Crystal	Case	Functional	Single-atom (Einstein) wavenumber (stiffest axis, with all other atoms held) [cm-1]	Single-atom (Einstein) wavenumber (middle axis, with all other atoms held) [cm-1]	Single-atom (Einstein) wavenumber (softest axis, with all other atoms held) [cm-1]
baddeleyite-type hafnia	S–Mg complex (S_O–Mg_Hf), charge +4, at a 3-fold site of O, C1 symmetry, atom: the defect's S, with 3 O, 1 Mg and 4 Hf as neighbours	r2SCAN	676	613	548